Calculated properties

At the TASK on r2SCAN geometries level, In<sub>2</sub>O<sub>3</sub> in the Ia-3 structure with 3.12% substitution of In by W (9.5×10²⁰ cm⁻³) (neutral dopant in a periodic supercell, site coordinated by 6 O, undoped r2SCAN lattice parameters, site symmetry 2, without SOC) (remark: the same calculation in HSE06 missed its lab check; another form is close in energy, and other methods may prefer it) shows a computed change in the band gap (undoped host with as many electrons in jellium) of -0.053 eV, a rise of the absorption edge (undoped host with as many electrons in jellium) of 1.084 eV, an optical effective mass (undoped host with as many electrons in jellium) of 0.395 m_e and a unscreened plasma energy (undoped host with as many electrons in jellium) of 1.83 eV.
At the r2SCAN+rVV10 level, restructured a-InGaZnO<sub>4</sub> with OH groups after adsorption of 3.4 HF molecules per nm² (lateral cell area of 1.16 nm²) (remark: a rebuilt layer, which a real surface needn't reach; one patch of a glass that a learned potential made) shows a mean Bader charge before the modification (surface O bonded to 1 H of the added atoms) of -1.28 e, a mean Bader charge after the modification (surface O bonded to 1 H of the added atoms) of -1.30 e, a mean length of the intact back bonds to Ga, In, Zn before the modification (surface O bonded to 1 H of the added atoms) of 1.988 Å and a mean length of the intact back bonds to Ga, In, Zn after the modification (surface O bonded to 1 H of the added atoms) of 2.063 Å.
According to rev-vdW-DF2//r2SCAN+rVV10, the reaction HfCl4 → HfCl3* + Cl* at a full inhibitor layer of trimethoxy(phenyl)silane (bound by SiPh(OMe)3 → SiC9H13O3* + ½ H2; 1.3 per nm²) on bare W(110) (1.48 nm² cell) (remark: not checked against measurements) has a transition-state energy (relative to the separated reactants) of -0.95 eV, an activation barrier (from the adsorbed state) of 0.38 eV, a shift of the transition-state energy by the inhibitor (inhibited less uninhibited surface, each at its best site) of 1.67 eV and a reaction energy (from the separated reactants to the adsorbed products) of -2.17 eV.
At the PBEsol ΔSCF on r2SCAN+rVV10 geometries level, a Cl atom (bonded to Hf, and to Al of the surface; Cl-Hf 2.56 Å, Cl-surface Al 2.29 Å) of intact adsorbed HfCl4 on clean (0001) face of Al<sub>2</sub>O<sub>3</sub> in the alpha phase (surface coverage 0.73 nm⁻²) (remark: its lab check passed, but had no case like this; at best metastable, as a reacted form is lower) shows a core-level Cl 2p3/2 binding energy (from the vacuum level of the adsorbate-free surface, calibrated to one measured line) of 205.13 eV.
At the r2SCAN+rVV10 level, tetragonal (P42/nmc) HfO<sub>2</sub>:Tm with Tm at a cation-site fraction of 12.5% and compensating V_O at an O-site fraction of 3.12% (stress-free, Hf<sub>28</sub>Tm<sub>4</sub>O<sub>62</sub> SQS supercell, one configuration) (remark: the tetragonal cell is distorted, and is tetragonal only on average; the atoms moved further after the cell was relaxed, which leaves some stress; nearer to cubic than to tetragonal) shows a mean Bader charge of Tm of 2.23 e, a mean Bader charge of Hf of 2.73 e and a mean Bader charge of O of -1.38 e.
According to r2SCAN+rVV10, Hf<sub>0.5</sub>Zr<sub>0.5</sub>O<sub>2</sub>:Ti (Pca2₁, Ti on 3.12% of cation sites) (stress-free, Zr<sub>16</sub>Hf<sub>15</sub>TiO<sub>64</sub> SQS supercell, one configuration) has a volume per cation site of 33.36 Å³ and a mean polar displacement of the anions from their fluorite sites of 0.286 Å.
At the DD-PBE0 on HSE06 geometries level, the As<sub>Si</sub>-Pt<sub>Si</sub> complex in diamond cubic Si (charge -1, spin 1, about C3v symmetry, nucleus: Si with 4 Si at 2.36 Å, 7.69 Å from the atom with the most spin, mean of 6 alike) (remark: the ground state is unsure; sensitive to the k-mesh; rough, as it's sensitive to the k-mesh; the isotropic part lacks core polarization) shows an isotropic ²⁹Si hyperfine coupling a of -3.55 MHz and an axial ²⁹Si hyperfine coupling b (A∥ = a + 2b) of -0.86 MHz.
According to B2GP-PLYP-D3(BJ)//ωB97X-D3(BJ), the gas-phase ion-pair formation e⁻ + Cu(acac)(N2) → Cu(N2)⁺ + acac⁻ + e⁻ (acac: acetylacetonato) (remark: not checked against measurements) has a thermochemical threshold energy at 0 K of 8.31 eV.